{"compound": "HgPt2Se3", "space_group": "P-3m1", "method": "r2SCAN+rVV10", "calculated bandgap energy [eV]": 0.00}
{"compound": "Ba5Bi3O(100) surface", "space_group": "I4/mcm", "method": "r²SCAN", "remark": "on (100), C next to Ba, H to Ba and Bi", "DFT-r2SCAN reaction barrier for CH4 dissociation from the adsorbed molecular precursor [eV]": 1.49, "kinetic barrier to dissociative adsorption of CH4 gas with the r2SCAN meta-GGA [eV]": 1.333, "E_TS for CH4 dissociation in r2SCAN [eV]": 1.33}